HSE06, on the structure from r²SCANh run on Ti2La2O7 in P21 finished: electronic permittivity in HSE06 = 4.74
HSE06, on the structure from r²SCAN run on V4SrK2O12 in P4/nbm finished: electronic permittivity in HSE06 = 2.95
HSE06, on the structure from r²SCAN+D4 run on ZrSe2 in R-3m finished: electronic permittivity in HSE06 = 8.80
HSE06, on the structure from HSEsol run on GdAu3O6 in C2/c finished: electronic permittivity in HSE06 = 5.54
HSE06, on the structure from r²SCAN+rVV10 run on α-GeSe in Pnma finished: electronic permittivity in HSE06 = 12.29
HSE06, on the structure from r²SCAN run on Re2TlKO8 in I-4 finished: electronic permittivity in HSE06 = 3.01
HSE06, on the structure from r²SCAN run on CaO2 in C2/c finished: electronic permittivity in HSE06 = 2.98
HSE06, on the structure from r²SCAN run on GaN in P63cm finished: electronic permittivity in HSE06 = 4.06 [experimental value: GaN (wurtzite, P63mc): electronic permittivity 5.35 (high-frequency)]
HSE06, on the structure from r²SCAN+U run on VPbO3 in P21/m finished: electronic permittivity in HSE06 = 4.87